Computed values

| Crystal | Symmetry | Case | Theory | Seebeck coefficient α for a doping density of 1e+18/cm³ at 300 K [μV K⁻¹] | Seebeck coefficient α for a doping density of 1e+19/cm³ at 300 K [μV K⁻¹] | Seebeck coefficient α for a doping density of 1e+20/cm³ at 300 K [μV K⁻¹] | Seebeck coefficient α for a doping density of 1e+21/cm³ at 300 K [μV K⁻¹] |
|---|---|---|---|---|---|---|---|
| orthorhombic BeGeAsP | I2₁2₁2₁, no. 24 | mobile electrons | HSE06 + spin-orbit coupling | -435 | -246 | -98 | -36 |